crystal; space group; method; remark; result
MgV3O4; Pmmm, #47; r2SCAN+U; -; "largest atomic magnetic moment 2.19 Bohr magnetons; spontaneous magnetization 0.00 T; magnetic energy difference ΔE = E_other − E_FM (lowest-energy other order) -282 meV per magnetic atom"
Cs6V2Br5F7; P4/mmm, #123; r2SCAN+U; the magnetic order is undecided; "largest atomic magnetic moment 1.50 Bohr magnetons; spontaneous magnetization 0.09 T"